At the r2SCAN level, SnCuY (space group P6₃/mmc, hexagonal) shows a formation energy of -0.63 eV atom⁻¹.